First-principles data

Calculations on Hf3NiRh2Ga3 (space group P-62m) with DFT-r2SCAN yield a resistivity times mean free path along worst axis of 68.0 ×10⁻¹⁶ Ω m².

Calculations on ZrSnSe2 (space group R-3m) with r2SCAN+rVV10 yield a resistivity times mean free path along worst axis of 23.4 ×10⁻¹⁶ Ω m².

With DFT-r2SCAN, we obtain for Zr9Cu2P4 (space group P4/mbm) a resistivity times mean free path along worst axis of 29.9 ×10⁻¹⁶ Ω m².

Calculations on MgNiAs (space group Pnma) with DFT-r2SCAN yield a resistivity times mean free path along worst axis of 37.9 ×10⁻¹⁶ Ω m².

Calculations on MgZrAu2 (space group P4/mmm) with DFT-r2SCAN yield a resistivity times mean free path along worst axis of 14.2 ×10⁻¹⁶ Ω m² and a spin polarisation of current of 2 %.

With DFT-r2SCAN, we obtain for V5WMo4 (space group P4/mmm) a resistivity times mean free path along worst axis of 7.98 ×10⁻¹⁶ Ω m².

Calculations on Sr2Ni9Ge (space group Cmmm) with DFT-r2SCAN yield a resistivity times mean free path along worst axis of 18.7 ×10⁻¹⁶ Ω m² and a spin polarisation of current of 14 %.

With DFT-r2SCAN, we obtain for orthorhombic triiron boride a resistivity times mean free path along worst axis of 21.7 ×10⁻¹⁶ Ω m² and a spin polarisation of current of 32 %.

Calculations on Y5Ir2 (space group C2/c) with DFT-r2SCAN yield a resistivity times mean free path along worst axis of 40.8 ×10⁻¹⁶ Ω m².

With DFT-r2SCAN, we obtain for ZrTiRh (space group Imma) a resistivity times mean free path along worst axis of 16.4 ×10⁻¹⁶ Ω m².

Calculations on WCr5Ir6 (space group P2/m) with DFT-r2SCAN yield a resistivity times mean free path along worst axis of 14.1 ×10⁻¹⁶ Ω m².

Calculations on MgPd3Ga2 (space group P4/mmm) with DFT-r2SCAN yield a resistivity times mean free path along worst axis of 13.6 ×10⁻¹⁶ Ω m².